With LDA, we obtain for intermetallic Pd2Cd5Au (No. 65) a mean atomic volume of 17 Å3/atom.

With HSE, we obtain for CaAgCdSi2 (I-4m2) a N(E) within ~0.2 eV of EF of 0.151 states/eV per atom.

Calculations on intermetallic Mo2Ag2Cu (No. 107) (at a pressure of 4 GPa) with optB88-vdW yield a calculated band gap of 0.0 eV.

Calculations on Sn2Pb4SiO8 (No. 119) with r2SCAN+rVV10 yield a formation enthalpy of -1.7 eV atom⁻¹.

With GGA-PBEsol, we obtain for Sr3In (P4/mmm) a formation enthalpy of -0.2 eV atom⁻¹.

With GGA-PBEsol, we obtain for intermetallic FeCu5Pt2 (No. 139) (remark: not the ground state; doubtful: the cell and its end members may not have kept one structure) an energy of mixing ΔE_mix (reference states: Fe3Pt and Cu3Pt, both in space group Pm-3m) of 35.47 meV per atom.

With r²SCAN, we obtain for SiSe2 (No. 20) a softest optical mode frequency at q = 0 (negative if unstable) of -30.51 cm-1, an average high-frequency dielectric constant of 5.875 and a directionally averaged long-wavelength refractive index of 2.424.

With r²SCAN, we obtain for Cs2CaI3Cl (No. 71) a formation enthalpy of -2.1 eV atom⁻¹.